Simulation summary

PBE gives Sr₂Pb (space group #62) a density of 5.31 g/cm³, an energy above competing phases of -70 meV/atom, a cohesive energy of 2.61 eV/atom and a states at Fermi level of 0.01 per eV per atom. r2SCAN predicts that Al6C3N2 (space group R-3m) has a density of 3.15 g/cm³ and a cohesive energy of 5.58 eV/atom. Experimentally, it has a density of 3.076 g/cm³ (X-ray density, X-ray diffraction). r2SCAN gives Ca₂AuBi (space group #11) a density of 7.07 g/cm³, an energy above competing phases of 4 meV/atom and a cohesive energy of 3.44 eV/atom. r2SCAN predicts that Li4Co3H12 (space group Im-3m) has a density of 2.82 g/cm³, a cohesive energy of 2.76 eV/atom and a states at Fermi level of 0.04 per eV per atom. vdW-DF-cx gives mercuric fluoride (space group #129) a density of 9.71 g/cm³ and an energy above competing phases of 18 meV/atom. r2SCAN+rVV10 gives W₃TeSe₂S₃ (space group #4) a density of 8.41 g/cm³, an energy above competing phases of 15 meV/atom and a cohesive energy of 5.37 eV/atom. r2SCAN predicts that Cs₂NiF₄ (space group #139) has a density of 5.15 g/cm³ and a cohesive energy of 4.05 eV/atom. r2SCAN predicts that Li₂Be(CO₃)₂ (space group #1) has a density of 2.32 g/cm³ and a cohesive energy of 5.55 eV/atom. r2SCAN+D4 gives YCuSe2 (space group P21/c) a density of 6.17 g/cm³ and an energy above competing phases of 6 meV/atom. Experimentally, YCuSe2 (trigonal, P-3) has a density of 5.57 g/cm³ (X-ray). r2SCAN+D4 gives Lu(OH)₂Br (space group #11) a density of 6.54 g/cm³ and an energy above competing phases of -28 meV/atom. r2SCAN+rVV10 gives K3NiO3 (space group C2/m) a density of 3.13 g/cm³, an energy above competing phases of -32 meV/atom and a cohesive energy of 3.71 eV/atom. r2SCAN predicts that KSnAs (space group P63mc) has a density of 4.07 g/cm³ and a cohesive energy of 2.83 eV/atom.